Calculated properties

Q: What does MACE-MPA-0+D3(BJ) (machine-learned potential) give for w-BN (space group No. 186) (-1.5% uniaxial strain along [0001])?
A: The ΔE vs. the undeformed cell is 4.310 meV atom⁻¹ and the σ_uniaxial (tensile > 0) is -16.22 GPa.

Task: estimate the PET-MAD-S 1.6 (machine-learned potential) result for TiVMo2N4 (space group P-6m2) (+1.5% shear strain between [11-20] and [0001]).
Answer: ΔE vs. the undeformed cell 1.204 meV atom⁻¹ and τ_shear 2.686 GPa

Task: estimate the WC result for NaLiCl2 (space group No. 123) (-1.5% biaxial strain in the (001) plane).
Answer: ΔE vs. the undeformed cell 2.010 meV atom⁻¹ and mean in-plane stress σ_∥ (positive = tensile) -1.111 GPa

Q: What does MACE-MPA-0 (machine-learned potential) give for LaGdCuO4 (space group No. 107) (-0.75% biaxial strain in the (001) plane)?
A: The ΔE vs. the undeformed cell is 1.596 meV atom⁻¹ and the mean in-plane stress σ_∥ (positive = tensile) is -2.492 GPa.

Task: estimate the MACE-MPA-0 (machine-learned potential) result for Ni4B3 (space group C2/c) (-2% biaxial strain in the (001) plane).
Answer: ΔE vs. the undeformed cell 9.632 meV atom⁻¹ and mean in-plane stress σ_∥ (positive = tensile) -9.521 GPa

Q: What does PBE give for TiNbAlC (space group No. 164) (+1.2% uniaxial strain along [1-100])?
A: The ΔE vs. the undeformed cell is 1.689 meV atom⁻¹ and the σ_uniaxial (tensile > 0) is 3.218 GPa.

Task: estimate the rigid-ion Morse (force field) result for LiNbO3-type ZnGeO3 (space group R3c) (+1% biaxial strain in the (10-10) plane).
Answer: ΔE vs. the undeformed cell 2.573 meV atom⁻¹ and mean in-plane stress σ_∥ (positive = tensile) 4.311 GPa

Task: estimate the PET-OMAD-S (machine-learned potential) result for Hf3Zr3Al6C10 (space group No. 164) (-1% uniaxial strain along [0001]).
Answer: ΔE vs. the undeformed cell 1.172 meV atom⁻¹ and σ_uniaxial (tensile > 0) -3.199 GPa